Simulation summary

amorphous SiO2 with 4.1 OH per nm², band of the Si-Cl stretch of Cl bonded to Si (mixed with the skeletal bend at SiH bonded to Cl and two O; one mode per cell) at the reacting site after the step O-SiHCl2* + H2O → O-SiHCl(OH)* + HCl (earlier: SiHCl3 binds at O-H and loses Cl as HCl), 1.5 nm² cell; GGA-PBEsol (remark: not checked against measurements; one small patch, and a learned potential made the glass; the product may have lower forms; less sure, as it couples to atoms that were held; rough, from few k-points); I_IR per cell (in-plane, x + y): 160 km/mol
bare Ru(0001), bis(cyclopentadienyl)dimethylhafnium adsorbed on a full inhibitor layer of pyridine (bound by pyridine → pyridine*; 2.5 per nm²), 1.57 nm² cell; transition-state theory on optB88-vdW//r2SCAN+rVV10 (remark: not checked against measurements; with estimated vibrations); Arrhenius E_a for molecular desorption at 250 °C: 0.78 eV; log10 of the rate coefficient for molecular desorption in s⁻¹ at 150 °C: 8.5; log10 of the rate coefficient for molecular desorption in s⁻¹ at 250 °C: 10.3; log10 of the rate coefficient for molecular desorption in s⁻¹ at 350 °C: 11.5
amorphous-phase InGaZnO4, Zn atom (bonded to 4 O; 3.01 Å from the defect) at interstitial H (charge -1; as H on metal; nearest metals Zn at 1.6 Å, Ga at 1.9 Å, Zn at 2.7 Å, Zn at 3.0 Å and Zn at 3.6 Å); r²SCAN (remark: not checked against measurements; a learned potential made the glass; usually not the lowest form at this charge; without the cell's charged background, about 0.2 eV higher per unit of positive charge; with the core hole its sign may differ); initial-state chemical shift of the Zn 1s binding energy from its mean in the defect-free film: -0.43 eV; ΔE_B(Zn 1s, initial state) with respect to the same site in the defect-free cell: -0.07 eV
clean monoclinic HfO2(001) surface, C atom (in C2H5S; bonded to 2 H, C and S) of reacted EtSH (split into C2H5S (on Hf) and H (on O)), coverage 0.95 per nm²; r2SCAN ΔSCF on r2SCAN+rVV10 geometries (remark: not checked against measurements; the surface is metastable, as it has a lower form; other products may be lower); core-level C 1s binding-energy shift (relative to C bonded to 2 H, C and S in gaseous EtSH): -1.14 eV; initial-state part of the C 1s shift (relative to C bonded to 2 H, C and S in gaseous EtSH): 0.30 eV; final-state (screening) part of the C 1s shift (relative to C bonded to 2 H, C and S in gaseous EtSH): -1.44 eV
silicon (001) (clean, 2x1 reconstruction), gain peak (mostly the O-H stretch of OH bonded to Si) in the infrared difference spectrum (after less before, reacting groups only, field normal to the surface, 20 cm-1 line width) of the step H2O(g) → OH* + H* (at the two atoms of one dimer (bare Si and bare Si)), 2.4 nm² cell; r2SCAN+rVV10 (remark: not checked against measurements; this method's intensities are noisy on Si and Ge, and weak ones by twofold or more; the product may have lower forms); gain in integrated IR intensity per cell, taken as that of one line of matching height: 20 km/mol